Computed values

DFT-HSE06 gives Ba on Hf's site next to Sc on Hf's site in monoclinic HfO2 (P21/c) (remark: the host may rearrange around Ba_Hf–Sc_Hf(-1)) a net spin magnetic moment ms at defect charge -1 of 0 Bohr magnetons.